Computed values

bare TiN(100), reaction [C5H8N]* + Ru(tmm)(CO)3 → [C5H8N]Ru(tmm)(CO)2* + CO (Ru(tmm)(CO)3 = tricarbonyl(trimethylenemethane)ruthenium) at a full inhibitor layer of pentanenitrile (bound by BuCN → C5H8N* + ½ H2; 2.8 per nm²), less one molecule per cell,, 1.78 nm² cell, gas at 10 Pa
functional: transition-state theory on optB88-vdW//r²SCAN+rVV10
remark: not checked against measurements; a higher saddle may lie on the way; an unconfirmed saddle; with estimated vibrations
Arrhenius Ea of the reaction from the adsorbed state at 250 °C: 2.11 eV
log10 of the rate constant from the adsorbed state in s⁻¹ at 250 °C: -7.2
log10(k_−1/s⁻¹) for the reverse step at 250 °C: 9.2
log10 of the reactive uptake coefficient at 250 °C: -14.7

amorphous HfO2 with 6.7 OH sites per square nanometer on which Ru(dmbd)(CO)3 has released CO to leave adsorbed Ru(dmbd)(CO)2, reaction Ru(dmbd)(CO)2* + H2 → Ru(dmbd)(CO)(H2)* + CO, 1.19 nm² cell
functional: r²SCAN+rVV10
remark: one patch of a glass that a learned potential made; the precursor's own reaction is doubtful
dTS(Ru–H) of the bond formed in the reaction: 2.39 Å
dTS(Ru–C) of the bond cleaved in the reaction: 2.78 Å
lower bound on the saddle-point imaginary frequency: 213 cm^-1

a-SiO2 with an OH site density of 4.1 sites/nm², reaction C2F3O2* + H2 → CF3COOH + H* at a full inhibitor layer of CF3COOH (bound by CF3COOH + OH* → C2O2F3* + H2O; 3.4 per nm²), 1.45 nm² cell, gas at 10 Pa
functional: transition-state theory on optB88-vdW//r²SCAN+rVV10
remark: r2SCAN+rVV10 missed its lab check on layers' densities and losses; one patch of a glass that a learned potential made; the loss may only thin the layer; the slab has a lower form
log10(net TOF / s⁻¹) at 150 °C, without competing reactions: -20.4
log10(net TOF / s⁻¹) at 250 °C, without competing reactions: -16.1
log10(net TOF / s⁻¹) at 350 °C, without competing reactions: -13.3
log10(net TOF / s⁻¹) at 450 °C, without competing reactions: -11.2

W (110), bare, reaction Hf(MeCp)2Me2 → C14H19Hf* + H* (by C-H scission; Hf(MeCp)2Me2 = dimethylbis(methylcyclopentadienyl)hafnium) at a full inhibitor layer of bis(dimethylamino)dimethylsilane (bound by SiMe2(NMe2)2 → SiC4H12N* + C2H6N*; 1.3 per nm²), less one molecule per cell,, 1.48 nm² cell
functional: r²SCAN+rVV10
remark: not checked against measurements
reaction energy from the separated reactants to the adsorbed products: -2.81 eV

bare Ru(0001), reaction Ru(tmm)(CO)3 → Ru(tmm)(CO)2* + CO* (Ru(tmm)(CO)3 = tricarbonyl(trimethylenemethane)ruthenium) at a full inhibitor layer of (tert-butyl)(dimethylamino)dimethylsilane (bound by SiMe2(tBu)(NMe2) → SiC8H20N* + ½ H2; 1.9 per nm²), 1.57 nm² cell
functional: r²SCAN+rVV10
remark: not checked against measurements; the inhibitors move aside, over an unknown barrier
reaction energy from the separated reactants to the adsorbed products: -2.20 eV

Cu (111), bare, reaction Si(NCO)4 → Si(NCO)3* + NCO* at a full inhibitor layer of aniline (bound by aniline → C6H6N* + ½ H2; 5.4 per nm²), less one molecule per cell,, 1.48 nm² cell
functional: r²SCAN+rVV10
remark: not checked against measurements; a higher saddle may lie on the way; a surface atom is drawn up, over an unknown barrier; an unconfirmed saddle
apparent activation energy relative to the separated reactants: 2.31 eV
Ea from the adsorbed state: 2.78 eV
inhibitor-induced shift in transition-state energy (inhibited minus uninhibited surface, each at its best site): 2.03 eV